First-principles data

Calculations on trigonal TiMo3S4Te4 in #156 with HSE06+D3(BJ) yield a cell volume per atom of 20.0 Å³ per atom.